DFT results

In the lab, ZrC (fcc, Fm-3m) shows a density of 6.7 g/cm³. At the PBEsol level, zirconium(IV) carbide in P6₃mc, No. 186 shows a length of lattice vector a of 3.650 Å, a cell parameter along the c axis of 44.17 Å, a mass density of 5.381 g/cm^3, a nearest-neighbor distance averaged over all atoms of 2.172 Å, a shortest C–neighbor distance in the first coordination shell of 2.142 Å and a longest C–neighbour distance in the first coordination sphere of 2.210 Å. In experiments on unstrained SnO (litharge type (B10), P4/nmm), a = 3.796 Å. In experiments on unstrained SnO (tetragonal, P4/nmm), the density is 6.446 g/cm³ (273 K). According to PBE+D3(BJ), romarchite (tin(II) oxide) ((001) biaxial strain, ε = -3.6%) has a length of lattice vector a of 3.699 Å, a cell parameter along the c axis of 4.837 Å, a mass density of 6.758 g/cm^3, a nearest-neighbor distance averaged over all atoms of 2.210 Å, a shortest O–neighbor distance in the first coordination shell of 2.210 Å and a longest O–neighbour distance in the first coordination sphere of 2.210 Å.